crystal	space group	functional	transverse speed of sound in a polycrystal [km/s]	elastic Debye temperature [K]
FeSn5	I4/mcm	DFT (r2SCAN)	1.481	171.6